| Compound | Symmetry | System | Method | Remark | Result |
|---|---|---|---|---|---|
| cubic BAs | - | Ru_B defect | DD-RSH-CAM | - | d_NN(Ru–As) at q = 0 2.25 Å; displacement of Ru from the lattice site in charge state 0 0.11 Å; d_NN(Ru–As) at q = -1 2.22 Å; displacement of Ru from the lattice site in charge state -1 0.35 Å |
| α-Al₂O₃ | R-3c | Hᵢ defect, charge 0, spin 1/2, about S6 symmetry, nucleus: Al with 6 O at 1.85 to 1.97 Å, 5.51 Å from the atom with the most spin, mean of 6 alike | DD-PBE0 on HSE06 geometries | this charge is never the stable one | ²⁷Al nuclear quadrupole coupling constant (NQCC) 2.03 MHz; local spin population from Voronoi analysis 0.000 electrons |
| Si | - | v_Si–v_Si center, charge -1, spin 1/2, about Cs symmetry, nucleus: Si with 4 Si at 2.36 Å, 9.69 Å from the atom with the most spin | r²SCAN on HSE06 geometries | the ground state is unsure; may not be the lowest state of this charge; may be spin-contaminated; not the lowest state that a search found | local spin population from Voronoi analysis -0.028 electrons |
| bare W(110) compared with AlN(0001) terminated on its top Al atoms by NH₂ (three sites in four) and NH₃ (one site in four) | - | initial uptake of tetrakis(dimethylamido)hafnium after the inhibitor trimethoxy(propyl)silane (100 Pa; a full layer wherever it stays), precursor pressure of 10 Pa | transition-state theory on rev-vdW-DF2//r²SCAN+rVV10 (no better than guessing on published processes) | this method missed its lab check on sticking probabilities; first steps on ideal surfaces, not a film's selectivity; this approach missed its lab check on selectivity | log10 of the ratio of the uptake rate on W(110) to that on AlN at 150 °C -7.4 |
| monoclinic ZrO₂ | - | Nᵢ defect, charge +2, spin 1/2, about C1 symmetry, nucleus: Zr with 7 O at 2.03 to 2.28 Å, 2.96 Å from the atom with the most spin | DD-PBE0 on HSE06 geometries | the isotropic part is numerically unsure by about 3 MHz; the isotropic part lacks core polarization | isotropic component of the ⁹¹Zr hyperfine tensor -14.1 MHz |
| the reaction Al(N(CH3)2)2I* → Al(N(CH3)2)2* + I* on Al-terminated γ-TiAl(110) | - | - | rev-vdW-DF2 | this method puts whole depositions too far uphill | ΔE of reaction with adsorbates at infinite separation 0.16 eV |
| zinc-blende Al₀.₆₇Sc₀.₃₃N doped with 12.5% Zn on the cation sublattice and compensated by 4.17% vacancies on the N sublattice | - | zero pressure, one Al₂₆Sc₁₆Zn₆N₄₆ SQS | r²SCAN+rVV10 | - | volume per cation site 23.72 Å³ |
| amorphous SiO₂ surface with Si-CH₃ species at an areal density of 4.1 nm⁻² | - | F atom (bonded to Si of the surface) of reacted XeF2 (split into Xe (with no bond to the surface), CH3F (with CH3 from the slab, with no bond to the surface) and F (on Si)), areal coverage of 0.69 per square nanometer | r²SCAN ΔSCF on r²SCAN+rVV10 geometries | not checked against measurements; one small patch, and a learned potential made the glass; other products may be lower | F 1s binding energy minus that of F bonded to Xe in gaseous XeF₂ 0.26 eV; initial-state contribution to the fluorine 1s chemical shift from fluorine bonded to xenon in XeF₂ vapour -0.16 eV; electronic relaxation part of the fluorine 1s XPS shift, referenced to F attached to Xe in XeF₂ vapour 0.42 eV |
| free-standing (100)-cut slab of Pbca TiO₂ (brookite) containing 6 layers of metal atoms | - | Miller indices based on a 9.2 × 5.4 × 5.1 Å unit cell, relaxed in-plane lattice constants, areas taken before relaxation, unpassivated | HSE06 on r²SCAN+rVV10 geometries | not checked against measurements; these methods wrongly put other TiO2 phases below rutile | energy above the bulk P42/mnm rutile phase 224.7 meV per cation; energy of the parent bulk crystal relative to bulk rutile (P42/mnm) -41.7 meV per cation |
| an O vacancy near the interface of amorphous SiO2 on amorphous InGaZnO4 (model 2) | - | 1.2 Å into the amorphous InGaZnO4 from interface 1, total charge 0, reaction: the O vacancy + H2 → 2 H on its cations | r²SCAN+rVV10 | one path at one site in one model; the products have a lower arrangement; not checked against measurements | reverse barrier 0.79 eV; energy of reaction (final minus initial state) 0.34 eV |
| hydrogen at an interstitial site near the interface of nitrided SiO₂ with the polar basal faces of 4H-SiC | - | defect 3.5 Å deep in amorphous SiO₂ from interface no. 1, nitridated SiO₂ on the Si face of (0001) 4H-SiC, bonding to 1 C at net charge +1 and 1 Si at -1 | TASK | one site in one model; its depth differs with its charge; the same calculation in HSE06 missed its lab check | U_eff = E(q+1) + E(q−1) − 2E(q) at q = 0 -3.40 eV |
| La–Ce co-doped polar o-phase Hf₀.₅Zr₀.₅O₂ (Pca2_1) with La on 12.5% and Ce on 6.25% of cation sites, compensated by vacancies on 3.12% of O sites | - | zero pressure, one Hf₁₃Zr₁₃La₄Ce₂O₆₂ SQS | r2SCAN meta-GGA | not checked against measurements; the polar phase is strongly distorted | isotropic aggregate bulk modulus, (K_V + K_R)/2 194 GPa; Hill-averaged shear modulus 85 GPa |
| amorphous InGaZnO4 (cooled at 270 K/ps) | - | O atom (neighbours Ga at 1.84 Å (which has 4 O), Ga at 1.92 Å (4 O), In at 2.24 Å (5 O), In at 2.46 Å (6 O); 3.13 Å from the defect) at an O vacancy (charge +2; the missing O was bonded to 1 In, 1 Ga and 1 Zn; nearest metals Zn at 1.7 Å, In at 2.1 Å, Ga at 2.9 Å, Zn at 3.2 Å and Zn at 3.5 Å) | r²SCAN with half a core hole | such values missed their lab check; a learned potential made the glass; includes a lasting rearrangement of the glass | defect-induced shift of the same atom's O K-edge onset -0.38 eV; shift of the intensity-weighted mean energy of the O K-edge absorption vs. the same atom with the defect absent 0.02 eV |
| SF₄ on a clean germanium (100) surface, p(2×2) reconstruction with asymmetric (buckled) dimers | - | coverage 0.78 per nm², reacted: split into SF2 (on Ge) and 2 × F (on Ge), 2 S-F bonds opened | rev-vdW-DF2//r²SCAN+rVV10 | the same calculation in r2SCAN+rVV10 missed its lab check; other products may be lower | reactive adsorption energy from the gas (negative if exothermic) -2.78 eV |
| AlF3 adsorbed on Al-terminated Al3Ta(110) | - | - | detailed balance with unit sticking on r²SCAN+rVV10//rev-vdW-DF2 | the same calculation in rev-vdW-DF2 missed its lab check on binding energies | log10 of the rate constant for desorption in s⁻¹ at 200 °C -11.1; log10 of the rate constant for desorption in s⁻¹ at 300 °C -6.3; log10 of the rate constant for desorption in s⁻¹ at 400 °C -2.9 |
| monoclinic HfO2 | P21/c | Ti on Hf's site | G₀W₀@r²SCAN + r²SCAN relaxation energies | less sure for a partly filled d or f shell; the host's gap may be too narrow; not converged with the cell's size; not checked against measurements | (0/−1) thermodynamic transition level above the valence band edge 3.89 eV |
| oxygen–vanadium neutral-atom pair in isolation | - | lowest-lying electronic state obtained | scalar-relativistic r²SCAN | - | HOMO energy at 0.9 Å -3.18 eV; HOMO energy at 1 Å -3.16 eV; HOMO energy at 1.1 Å -3.24 eV; HOMO energy at 1.2 Å -3.49 eV; HOMO energy at 1.3 Å -3.83 eV; HOMO energy at 1.4 Å -4.18 eV |
| Ru(C2H5)Cp(CO)2 adsorbed on Ru(10-15) precovered with 8.9 NH per nm² | - | cell cross-section 1.69 nm^2 | r²SCAN+rVV10//rev-vdW-DF2 | the same calculation in rev-vdW-DF2 missed its lab check on clean surfaces | ΔE_ads (negative for stable adsorption) -2.05 eV |
| m-phase HfO₂ (P21/c) containing lanthanum at 12.5% and tungsten at 6.25% of all cations | - | zero pressure, one Hf₂₆La₄W₂O₆₄ SQS | r²SCAN+rVV10 | the monoclinic phase is strongly distorted | ⟨ε^S⟩, static relative permittivity 26.7; smallest principal value of ε_r^S (static) 17.8; second-largest principal static permittivity at constant strain 27.8; largest eigenvalue of the static dielectric tensor at fixed strain 34.4 |
| C | Fd-3m | Cu on C's site, net spin 2 μB at charge +1 and 3 μB at charge 0 | HISS | the spin is unsure | mass-weighted atomic displacement between the relaxed +1 and 0 charge states 0.92 amu^½ Å; maximum atomic displacement between charge states +1 and 0 0.10 Å |
| third intermediate in the aqueous cleavage of the Si-N bond of Si(OSiH3)(NH2)2-NHSiH3 (a cluster model of silicon oxynitride) by acid hydrolysis with H3O⁺ | - | 3 further explicit waters, etchant at 1 mol/L, associative path; at this point: adduct | B3LYP-D4/C-PCM | - | Si–N_LG distance (LG: leaving group) 1.724 Å |
| an isolated pair of neutral Ne and Tc atoms | - | lowest electronic state found, relative to the separate atoms | scalar-relativistic PBE0 | not checked against measurements | interaction energy at a separation of 1.1 Å 45.32 eV; interaction energy at a separation of 1.2 Å 29.85 eV; interaction energy at a separation of 1.3 Å 19.38 eV; interaction energy at a separation of 1.4 Å 12.70 eV; interaction energy at a separation of 1.5 Å 8.496 eV; interaction energy at a separation of 1.6 Å 5.882 eV |
| 7.6×10²⁰ cm⁻³ P-doped SiC (polytype 3C, F-43m, Si-site dopant fraction 1.56%) | - | periodic dopants in charge state q = 0, undoped lattice parameters from r2SCAN, w/o SOC | LAK on r²SCAN geometries | not checked against measurements | ε_F − ε_c for the undoped host with a jellium background at matched electron concentration 0.411 eV |
| an isolated pair of neutral Ne and Ir atoms | - | lowest electronic state found, relative to the separate atoms | scalar-relativistic Hartree-Fock | not checked against measurements; lacks spin-orbit coupling, which matters here | interaction energy at a separation of 2.6 Å 0.408 eV; interaction energy at a separation of 2.8 Å 0.248 eV |
| the gas-phase dissociation WCl3(NH2) → WCl3 + NH2 | - | - | B2GP-PLYP-D3(BJ)//ωB97X-D3(BJ) | not checked against measurements | bond dissociation energy D_0 3.67 eV |
| Li-Sc co-doped wurtzite ZnO with 8.33% Li and 8.33% Sc on the cation sites | - | zero pressure, one Zn₄₀Li₄Sc₄O₄₈ SQS | HSE06 hybrid DFT | the same calculation in r2SCAN+rVV10 missed its lab check | in-plane optical dielectric constant (perpendicular to c) 3.60; electronic dielectric constant along [0001] 3.66 |
| wurtzite AlN with 2.08% B on the cation sublattice | - | zero pressure, one Al₄₇BN₄₈ SQS | r2SCAN meta-GGA | the same calculation in r2SCAN+rVV10 missed its lab check | k_t² 6.1 % |
| Td-NbIrTe₄ | - | r2SCAN-optimized geometry with lattice parameters a < b < c | r²SCAN + Boltzmann transport with a constant mean free path | this method missed its lab check; without dispersion, so weakly bound layers or chains may lie too far apart; its Fermi surface is small, so slight doping could change this greatly; the bands' parts of the mean Hall coefficient nearly cancel, so unequal scattering could change even its sign; so anisotropic that a polycrystal's value can lie far from the mean | ordinary Hall effect (OHE) coefficient in a weak a-axis magnetic field at 295 K (negative for electrons) 223 ×10⁻¹⁰ m³/C; low-field Hall coefficient R_0 for H ∥ b at T = 295 K 107 ×10⁻¹⁰ m³/C; low-field ordinary Hall coefficient R_H at 295 K for B ∥ c -246 ×10⁻¹⁰ m³/C; ordinary Hall effect (OHE) coefficient averaged over orientations at 295 K (weak field, negative for electrons) 28.1 ×10⁻¹⁰ m³/C |
| 3C-SiC | F-43m | O_C–O_C center, energetically preferred configuration in each charge state | r2SCAN meta-GGA | not checked against measurements | lowest principal value of the elastic dipole tensor for q = +2, E_F = E_VBM (positive = expansive) -16.4 eV; middle principal elastic dipole moment at charge +2, Fermi level at VBM (sign convention: positive expands the crystal) -5.0 eV; largest principal value of the elastic dipole tensor in charge state +2 with the Fermi level at the VBM (positive for lattice expansion) 27.3 eV |
| one Bi atom on free-standing monolayer 1T-PtS2 with one S vacancy in the upper face | - | - | HSE06+rVV10 on r²SCAN+rVV10 geometries | the same calculation in r2SCAN+rVV10 missed its lab check; may not be converged | E_b at the lowest-energy site, relative to the free atom (positive = bound) 3.59 eV; transition-state energy for penetration relative to the free atom -0.30 eV; energy at the most stable site relative to an adatom on the pristine sheet -2.70 eV; energy of the penetration transition state referenced to the adatom on the pristine sheet 0.60 eV |
| AlN | - | interstitial Zn diffusion, path: the lowest for long-range travel within one plane, charge 0 | GGA-PBEsol | not checked against measurements | migration energy 0.41 eV |
| gaseous Mo(Me-amd) | - | name: (N,N'-dimethylacetamidinato)molybdenum | r²SCAN-D4//ωB97X-D3(BJ) | not checked against measurements | VIE 5.77 eV; adiabatic ionization energy 5.27 eV; EA (vertical) 0.14 eV |